Calculated properties

| compound | system | method | remark | result |
|---|---|---|---|---|
| unsupported 2-cation-layer ZrO₂ (100) slab cleaved from the cubic Fm-3m phase | adsorbates: none, symmetry: constrained | r²SCAN+rVV10 | not checked against measurements; keeps its phase only while its symmetry is held | mean bond length in cation plane 1 from each surface, averaged over both sides 2.162 angstrom |
| (001) slab in vacuum with 6 cation layers cleaved from bulk α-PbO₂-type GeO₂ (space group Pbcn) | Miller indices referred to a 4.3 × 5.3 × 4.8 Å cell, clean surface | r²SCAN+rVV10 | not checked against measurements | mean bond length in cation plane 1 from each surface, averaged over both sides 1.780 angstrom; mean bond length in cation plane 2 from each surface, averaged over both sides 1.883 angstrom; mean bond length in cation plane 3 from each surface, averaged over both sides 1.890 angstrom |
| free-standing (010) slab of monoclinic (P21/c) Hf₀.₅Zr₀.₅O₂ with 6 cation layers | alternating Hf and Zr planes, 2 O per surface per 27 Å² cell replaced by 2 F each | r²SCAN+rVV10 | not checked against measurements | mean bond length in cation plane 1 from each surface, averaged over both sides 2.085 angstrom; mean bond length in cation plane 2 from each surface, averaged over both sides 2.134 angstrom; mean bond length in cation plane 3 from each surface, averaged over both sides 2.133 angstrom |
| freestanding GaN thin film with (0001) orientation and 6 cation layers derived from the wurtzite structure (P63mc) | bare surfaces | r²SCAN+rVV10 | not checked against measurements | mean bond length in cation plane 1 from the P+ surface 1.933 angstrom; mean bond length in cation plane 2 from the P+ surface 1.946 angstrom; mean bond length in cation plane 3 from the P+ surface 1.942 angstrom; mean bond length in cation plane 4 from the P+ surface 1.942 angstrom; mean bond length in cation plane 5 from the P+ surface 1.933 angstrom; mean bond length in cation plane 6 from the P+ surface 1.895 angstrom |